Task: estimate the PET-OMat-S (machine-learned potential) result for Ni substituting for Co in YTi2Co2 in I4/mmm (1 in 10).
Answer: substitutional energy -0.11 eV

Task: estimate the HSE06 hybrid DFT result for molybdenum-site indium in molybdenum phosphide (MoP$_2$) in Cmc2$_1$, no. 36 (1 of 12 replaced).
Answer: substitutional energy 4.90 eV

Q: What does DFT (PBEsol) give for germanium-site rhenium in L12 Fe$_3$Ge (1 of 8 replaced) (remark: doubtful)?
A: The substitutional energy is 1.02 eV.

Q: What does r2SCAN meta-GGA give for B substituting for Si (4-fold site) in Ge2SiN4 in R3m (1 in 4)?
A: The substitutional energy is 4.03 eV.

Q: What does HSE06 hybrid DFT give for Ni substituting for Pd (12-fold site) in La3Pd5Si in C2/m (1 in 20) (remark: doubtful: it includes the strain energy of another functional's geometry)?
A: The substitutional energy is 1.21 eV.

Task: estimate the r²SCAN+D3(BJ)+SOC result for Ta substituting for Mo in V2Mo2Al3 in R-3m (1 in 8).
Answer: substitutional energy 0.46 eV

Q: What does DFT (PBEsol) give for germanium-site indium in titanium germanide (Ti$_2$Ge) in I4/mcm, no. 140 (1 of 8 replaced)?
A: The substitutional energy is 2.36 eV.

Q: What does PET-OMat-S (machine-learned potential) give for silicon-site germanium (4-fold site) in cobalt silicide (Co$_3$Si$_7$) in Im$\bar{3}$m, no. 229 (1 of 28 replaced)?
A: The substitutional energy is 0.32 eV.

Task: estimate the mBEEF result for sulfur-site nitrogen (next to 3 Mo) in MoWS$_2$Te$_2$ in R3m, no. 160 (1 of 8 replaced) (remark: doubtful: it includes the strain energy of another functional's geometry).
Answer: substitutional energy 1.61 eV

Q: What does r2SCAN meta-GGA give for cobalt-site palladium in Zr-Co-Ni-Sn compound ZrCoNiSn in F$\bar{4}$3m, no. 216 (1 of 8 replaced) (remark: doubtful: the cells may be in different spin or electronic states, so their differences needn't come from the stated change)?
A: The substitutional energy is -3.09 eV.

Task: estimate the GAM result for antimony-site indium in platinum copper antimonide (Pt$_6$CuSb) in Fm$\bar{3}$m, no. 225 (1 of 4 replaced) (remark: doubtful: it includes the strain energy of another functional's geometry).
Answer: substitutional energy -0.06 eV

Q: What does DFT (PBEsol) give for cadmium-site bismuth (4-fold site) in sodium cadmium arsenide (NaCd$_4$As$_3$) in R$\bar{3}$m, no. 166 (1 of 16 replaced)?
A: The substitutional energy is 1.06 eV.

Task: estimate the HSE06 hybrid DFT result for S substituting for As in Ga6P4AsSb in Pm (1 in 4) (remark: doubtful: it includes the strain energy of another functional's geometry).
Answer: substitutional energy 0.62 eV

Q: What does PET-OMat-S (machine-learned potential) give for chlorine-site selenium in ZrRb$_2$ClBr$_5$ in I4mm, no. 107 (1 of 4 replaced) (remark: doubtful: the cell's symmetry or starting geometry may have kept it from a lower structure)?
A: The substitutional energy is 2.77 eV.

Task: estimate the HSE06 hybrid DFT result for silver-site copper in silver gallium selenide (AgGa$_2$Se$_4$) in P$\bar{4}$2m, no. 111 (1 of 4 replaced) (remark: doubtful: it includes the strain energy of another functional's geometry).
Answer: substitutional energy -0.19 eV

Q: What does DFT (PBEsol) give for nickel-site copper in Y-Ni-Zn compound Y$_2$NiZn in Fm$\bar{3}$m, no. 225 (1 of 8 replaced)?
A: The substitutional energy is 0.23 eV.

Task: estimate the rVV10 result for indium-site gadolinium (site 1 of 2) in indium telluride (In$_3$Te$_4$) in R$\bar{3}$m, no. 166 (1 of 12 replaced).
Answer: substitutional energy -2.19 eV

Task: estimate the PET-OMat-S (machine-learned potential) result for zinc-site gold (site 2 of 3) in strontium zinc indium germanide (Sr$_2$Zn$_4$In$_3$Ge) in C222, no. 21 (1 of 12 replaced).
Answer: substitutional energy -0.47 eV

Task: estimate the r2SCAN meta-GGA result for titanium-site zirconium in hafnium titanium copper germanide (HfTiCu$_2$Ge$_4$) in P4mm, no. 99 (1 of 4 replaced).
Answer: substitutional energy -0.59 eV

Task: estimate the optPBE-vdW result for Al substituting for Si in Ta2Ni2GeSi in Pmc21 (1 in 4) (remark: doubtful: it includes the strain energy of another functional's geometry).
Answer: substitutional energy 0.79 eV

Task: estimate the optB88-vdW result for tantalum-site germanium in potassium tantalum oxide (KTaO$_3$) in C2/m, no. 12 (1 of 6 replaced) (remark: doubtful: it includes the strain energy of another functional's geometry).
Answer: substitutional energy 7.56 eV

Task: estimate the HSE06 hybrid DFT result for molybdenum-site vanadium in monoclinic Mo$_2$ZrO$_8$ in C2/c, no. 15 (1 of 8 replaced) (remark: doubtful: the cell isn't fully relaxed).
Answer: substitutional energy 0.85 eV

Task: estimate the HSE06 hybrid DFT result for nitrogen-site selenium in Z phase (CrNbN) (1 of 8 replaced).
Answer: substitutional energy 4.00 eV

Q: What does HSE06 hybrid DFT give for silicon-site titanium in zirconium silicide (Zr$_2$Si) in I4/mcm, no. 140 (1 of 8 replaced)?
A: The substitutional energy is 3.82 eV.